First-principles data

alpha-potassium tetrahydroborate(1 1 0) surface in F-43m, cubic, 4.7 Å thick by DFT-LDA => surface energy γ 0.33 J m⁻²